formula & symmetry & method & remark & magnetization M [μ_B/atom] \\
\hline
TiScBr6 & R-3 & rVV10 & - & 0.12 \\
CoLi7 & Fm-3m & hybrid DFT (HSE06) & not the ground state & 0.24 \\